Computed values

| compound | case | theory | remark | Cl-Ga separation at the saddle point (bond formed in the reaction) [Å] | C-O separation at the saddle point (bond formed in the reaction) [Å] | interatomic C-Cl distance in the activated complex (bond cleaved by the reaction) [Å] | lower bound on the magnitude of the transition-state imaginary frequency [1/cm] |
|---|---|---|---|---|---|---|---|
| clean β-Ga2O3(010) | ligand transfer O* + COCl2 → O-COCl* + Cl*, which hands Cl to a top Ga atom (originally bonded to 3 O), 1.37 nm² cell | r²SCAN+rVV10 | the surface is metastable, as it has a lower form | 2.47 | 2.02 | 1.85 | 196 |